crystal, space group, case, method, remark, result
Sc2AsPO8, "Amm2, no. 38", -, LDA, doubtful: it includes the strain energy of another functional's geometry, formation energy -2.9 eV/atom
intermetallic BaZn2Al5, "Immm, no. 71", -, PBEsol, -, bulk modulus 63 GPa
chromium(III) phosphide (100), "I41md, no. 109", thickness t = 6.0 Å, PET-OMat-S (machine-learned potential), -, surface energy 2.3 J/m2
intermetallic HfNb2Mo, "P4/mmm, no. 123", "Cr_{Nb}, 1 of 16 replaced", PBEsol, -, density of states within about 0.4 eV of the Fermi level 1.157 states/eV per atom